{"formula": "an O vacancy with added H near the interface of SiO2 on Si(001) (model 2)", "case": "0.8 Å into the Si from interface 1", "xc": "r2SCAN", "remark": "one site in one model; the passivant doesn't stay bonded at the defect; includes a wider rearrangement of the stack; not checked against measurements", "dissociation energy for release of a free H atom, defect charge q = 0 in both initial and final states [eV]": 1.85, "hydrogen binding energy referenced to the free atom for a Fermi level in the middle of the silicon band gap (positive when bound) [eV]": 1.85, "BE relative to gas-phase atomic H (EC − EF = 0 in Si, positive = favorable binding) [eV]": 1.95}
{"formula": "an O dangling bond (backed by two Hf) with added H near the interface of amorphous HfO2 on monolayer WSe2", "case": "1.0 Å into the amorphous HfO2 from interface 2", "xc": "HISS", "remark": "one site in one model; a lower structure may be missing; not checked against measurements", "binding energy (positive if bound) relative to a free H atom (Fermi level at the VBM of monolayer WSe2) [eV]": 4.12, "binding energy (positive if bound) relative to a free H atom (Fermi level at mid-gap of monolayer WSe2) [eV]": 3.21, "binding energy (positive if bound) relative to a free H atom (Fermi level at the CBM of monolayer WSe2) [eV]": 2.30}
{"formula": "an O vacancy with added H near the interface of amorphous HfO2 on amorphous In3GaZn2O8", "case": "0.0 Å into the amorphous HfO2 from interface 2", "xc": "r2SCAN", "remark": "one site in one model; includes a wider rearrangement of the stack; a lower structure may be missing; the passivant doesn't stay bonded at the defect; not checked against measurements", "energy gain on capture of a free H atom (positive if bound), Fermi level at the a-In₃GaZn₂O₈ valence band maximum [eV]": 4.50, "energy required to remove the H atom to a free atom, with the Fermi level at midgap of amorphous In₃GaZn₂O₈ [eV]": 3.91, "E_bind of H (isolated-atom reference, positive = stable against loss of the atom), EF at the amorphous In₃GaZn₂O₈ CBM [eV]": 3.32}
{"formula": "Sn on Ga's site with added H near the interface of amorphous HfO2 on amorphous InGa3Zn2O8", "case": "1.4 Å into the amorphous InGa3Zn2O8 from interface 1", "xc": "HSE06", "remark": "one site in one model; includes a wider rearrangement of the stack; the passivant doesn't stay bonded at the defect; not checked against measurements", "dissociation energy for release of a free H atom, defect charge q = +1 in both initial and final states [eV]": 1.59, "energy gain on capture of a free H atom (positive if bound), Fermi level at the a-InGa₃Zn₂O₈ valence band maximum [eV]": 6.22, "energy required to remove the H atom to a free atom, with the Fermi level at midgap of amorphous InGa₃Zn₂O₈ [eV]": 4.79, "E_bind of H (isolated-atom reference, positive = stable against loss of the atom), EF at the amorphous InGa₃Zn₂O₈ CBM [eV]": 3.36}